Calculated properties

| Compound | Space group | Theory | Volume [Å³/atom] |
|---|---|---|---|
| TmLu3C2O2 | R-3m, No. 166 | DFT-r2SCAN | 14.1 |